{"formula": "K2TeO4", "sg": "I4/mmm", "xc": "PBEsol0", "calculated bandgap energy [eV]": 3.72}
{"formula": "Al2GaP2Sb", "sg": "I-4m2", "case": "[001] axis strained uniaxially by -3.6%", "xc": "DD-RSH-CAM", "calculated bandgap energy [eV]": 1.55}